Calculated properties

crystal & method & remark & E_segr vs the solute in its ground-state site in bulk Ta (<0 = bound) [eV] \\
\hline
N diffusion along the Σ5 (310)[001] symmetric tilt grain boundary in bcc Ta & RPBE & the same calculation in r2SCAN missed its lab check & -0.51 \\